Computed values

Task: estimate the rev-vdW-DF2//r²SCAN+rVV10 result for the etch reaction LaF3(s) + NH3(g) → LaF2(NH2)(g) + HF(g) of bulk LaF3 [P-3c1] (remark: only r2SCAN+rVV10 has a lab check's verdict).
Answer: overall reaction energy per atom removed 5.46 eV

Q: What does r²SCAN molecular dynamics give for one impact of a neutral 15 eV Ar atom on initially clean buckled-dimer Si(100)-p(2×2) with 13.5 F atoms added per nm² (incident along the normal, on a line that passes 0.72 Å from F 1.0 Å above the top and 1.81 Å from Si 0.2 Å below the top, slab at 0 K, depths below the host's highest atom, negative above it) (remark: one trajectory, not a mean)?
A: The kinetic energy of the slab (at 320.1 fs) is 4.46 eV.

Task: estimate the PBEsol on HSE06 geometries result for a N–B defect pair (N(C)–B(C)) in 3C-carborundum [F-43m, no. 216] (3C polytype, charge +1, spin 1/2, about Cs symmetry, nucleus: Si with 2 C at 1.87 Å, 1 B at 1.91 Å and 1 N at 1.92 Å, 1.91 Å from the atom with the most spin).
Answer: net spin on the atom (in its Voronoi cell) 0.004 electrons

Task: estimate the PBEsol ΔSCF on r²SCAN+rVV10 geometries result for a C atom (in C12H30HfN3; bonded to 2 H, N and C; one of 5 alike) of the adsorbed product of the step O-H* + Hf(NEt2)4 → O-Hf(NEt2)3* + HNEt2 on hydroxylated monoclinic HfO2(-111), with 2.3 terminal OH and 2.3 bridging OH per nm² (coverage 0.76 per nm²) (remark: not checked against measurements; the product may have lower forms).
Answer: core-level C 1s binding-energy shift (relative to C bonded to 2 H, N and C in gaseous Hf(NEt2)4, a mean over 8 such atoms) -0.14 eV